Computed values

crystal; case; theory; remark; n-type SBH (polarization away from the interface) [eV]; n-type Schottky barrier with polarisation pointing towards the interface [eV]; hole SBH at the interface on the tail side of the polarization vector [eV]; hole barrier Φh at the interface with positive bound polarization charge [eV]
MFM capacitor at 0 V (ferroelectric: Pca21 Hf0.5Zr0.5O2 (001), both electrodes: Co-terminated CoSi2 (001)); t = 8 cation layers, ordered alloy, fluorite CoSi2 strain-matched to the film, abrupt monodomain model, P = 0 for cubic fluorite; RPBE on r²SCAN+rVV10 geometries; "the same calculation in HSE06 missed its lab check; the electrode is strained by up to 5.1%"; 1.42; 2.51; 2.76; 1.67